DFT results

[r2SCAN] ditantalum boride (I4/mcm), +4.5% (001) biaxial strain: mean density of states in a window of roughly ±0.2 eV centred on E_F = 0.496 states/eV per atom, E_strained − E_unstrained = 81.15 meV per atom, mean in-plane stress σ_∥ (positive = tensile) = 20.37 GPa
[PBEsol] Ni6CrSb (P4/mmm), -1.6% axial strain in the [110] direction: net spin moment = 0.3 μB per atom
[r2SCAN] titanium tritelluride (P4/mmm), +1% (110) biaxial strain: net spin moment = 0.5 μB per atom
[r2SCAN] Sr2MgRhO6 (R-3) (remark: doubtful: a missing or small moment may come from starting with too little spin, or none): mean density of states in a window of roughly ±0.2 eV centred on E_F = 0.744 states/eV per atom
[PBE0] Y2OS2 (P21/c): calculated direct gap E_g,dir = 4.439 eV
[r2SCAN] Hf3PdCoAuAl3 (P-6): volume per atom = 17 Å³ per atom
[r2SCAN] Rh5Ta3 (Cmmm), -1.2% (010) biaxial strain: calculated band-gap energy = 0.0 eV
[PBEsol] Ir3Pt5Co2Si5 (R3m): mean density of states in a window of roughly ±0.4 eV centred on E_F = 0.901 states/eV per atom
[PBEsol+DMFT] Fe3Mn2Pt4Ni3 (P2/m) (remark: not the ground state): calculated band-gap energy = 0.0 eV
[r2SCAN] HgCdMgTe3 (C2221): volume per atom = 35 Å³ per atom
[PBEsol] HfSiO4 (I41/amd), +1.5% uniaxial strain along [110], other dimensions held: harmonic mean of the directional hole effective masses = 2.229 m_e, E_strained − E_unstrained = 2.001 meV per atom, uniaxial stress (tension positive) = 4.437 GPa
[r2SCAN] Zn8SSe2Te5 (Pmm2): m_e* = 0.14 m_e
[r2SCAN] Ti8InC4 (I4/m): crystallographic density D_x = 5.063 g/cm^3, mean nearest-neighbor separation = 2.166 Å, lattice parameter a = 10.68 Å, c-axis lattice parameter = 3.137 Å, mean distance d_avg of the 10 nearest atoms from the In site = 3.058 Å
[PBEsol] Pt3Ta (Pmmn), keeping the TaAu3 lattice: B_0 = 167 GPa
[MGGAC] Sc2CoPb (P4/mmm) (remark: doubtful): mean density of states in a window of roughly ±0.2 eV centred on E_F = 0.514 states/eV per atom, maximum spin magnetic moment on a single atom = 1.351 μB
[HSE06] Sc2YAs3 (I4/mmm) (remark: doubtful: it includes the strain energy of another functional's geometry): formation energy = -1.6 eV per atom